First-principles data

La2 Pd1 Si3 (#69) was studied in r2SCAN, where its distance between nearest silicon atoms equals 2.38 Å, its shortest Pd–Si bond length equals 2.42 Å, its shortest La–Si bond length equals 3.22 Å and its shortest La–Pd bond length equals 3.26 Å.
Within r2SCAN, Pb2CrO4(TeO3) (P21/c) is found to have a shortest Cr–O bond length of 1.63 Å, a shortest Te–O bond length of 1.89 Å and a shortest Pb–O bond length of 2.31 Å.